Computed values

| formula | space group | system | functional | remark | result |
|---|---|---|---|---|---|
| quartz (silica) | P3$_{2}$21 | (Ge$_{Si}$ + Zr$_{Si}$) complex, charge state -1, total spin 1/2, approximate point group C1 | DD-PBE0 on HSE06 geometries | a lower, rearranged state exists | total net spin on germanium atoms 0.55 electrons; total net spin on oxygen atoms 0.43 electrons; total net spin on silicon atoms 0.02 electrons; total net spin on zirconium atoms 0.00 electrons |
| Ge (germanium) | - | Nb$_{Ge}$ defect, at the experimental lattice, charge -1, S = 1, approximate Td symmetry | PBEsol on HSE06 geometries | - | total net spin on germanium atoms 0.60 electrons; total net spin on niobium atoms 1.40 electrons |
| alpha-quartz GeO2 | P3121 | Si on Ge's site next to Y on Ge's site, charge 0, spin 1/2, about C1 symmetry | PBEsol on HSE06 geometries | a lower, rearranged state exists | total net spin on germanium atoms -0.01 electrons; total net spin on oxygen atoms 1.02 electrons; total net spin on silicon atoms 0.00 electrons; total net spin on yttrium atoms -0.01 electrons |
| zinc-blende SiGe | - | Y$_{Si}$ defect, ordered alloy phase, net charge 0, electron spin 1/2, defect symmetry ≈ Cs | r2SCAN on HSE06 geometries | sensitive to the k-mesh | total net spin on germanium atoms 0.65 electrons; total net spin on silicon atoms 0.27 electrons; total net spin on yttrium atoms 0.08 electrons |
| monoclinic ZrO2 | P21/c | Ge on Zr's site next to Nb on Zr's site, charge 0, spin 1/2, about C1 symmetry | DD-PBE0 on HSE06 geometries | this charge is never the stable one | total net spin on germanium atoms 0.47 electrons; total net spin on niobium atoms 0.01 electrons; total net spin on oxygen atoms 0.46 electrons; total net spin on zirconium atoms 0.05 electrons |
| cubic yttrium oxide | Ia$\bar{3}$ | (Ge$_{Y}$ + N$_{O}$) complex, defect charge -1, S = 1/2, Y position (6 × O, d$_{avg}$ = 2.28 Å), ~C1 point symmetry | DD-PBE0 on HSE06 geometries | this charge is never the stable one | total net spin on germanium atoms 0.47 electrons; total net spin on nitrogen atoms 0.16 electrons; total net spin on oxygen atoms 0.33 electrons; total net spin on yttrium atoms 0.04 electrons |
| Si (silicon) | - | (Ge$_{Si}$ + Se$_{Si}$) complex, charge state +1, total spin 1/2, approximate point group C3v | r2SCAN on HSE06 geometries | probably depends on the cell's size | total net spin on germanium atoms 0.14 electrons; total net spin on selenium atoms 0.02 electrons; total net spin on silicon atoms 0.84 electrons |
| MgO (magnesium oxide) | - | Ge$_{Mg}$ defect, spin-1/2 center with net charge +1 and approximately cubic (O$_{h}$) symmetry | HSE06 hybrid DFT | this charge is never the stable one | total net spin on germanium atoms 0.36 electrons; total net spin on magnesium atoms 0.05 electrons; total net spin on oxygen atoms 0.60 electrons |